Calculated properties

r2SCAN predicts that the (1 1 2) orthorhombic GaCrO4 surface (Cmcm) has a surface energy γ of 0.5 J m-2.
r2SCAN predicts that Li2CaPN3 (C2/c) has a formation energy from the elements of -1.0 eV atom⁻¹.
r2SCAN gives cubic Ti2FeCo3Si2 (Pn-3m) a K_0 of 223 GPa.
HSE06+D3 predicts that tetragonal CsK4SbTe (P4/mmm) has a computed VBM–CBM gap of 1.4 eV.
r2SCAN gives the (321) surface of NdB3C3 (Pm-3n) a surface energy γ of 1.0 J m-2.
HSE06 predicts that tetragonal Cu2GaAlTe4 (I-4) has an atomic volume of 28 Å^3/atom.
r2SCAN predicts that rhombohedral LaHf2TaC2N2 (R-3m) has a net spin moment of 0.0 Bohr magnetons per atom.
r2SCAN predicts that tetragonal LiAgIn2S4 (I-4) has a net spin moment of 0.0 Bohr magnetons per atom.
r2SCAN+rVV10 predicts that rhombohedral Ca3La2Ni6 (R-3m) has an atomic volume of 23 Å^3/atom.
r2SCAN gives the (1 1 1) orthorhombic Ta7MoSi16 surface (P222) a surface energy γ of 2.0 J m-2.
r2SCAN gives orthorhombic ZrSi (Pnma) a minimum site-exchange energy of two unlike atoms of 5.53 eV.
DD-r2SCANH with spin-orbit coupling gives monoclinic InPaO4 (P2/c) a computed VBM–CBM gap of 5.0 eV.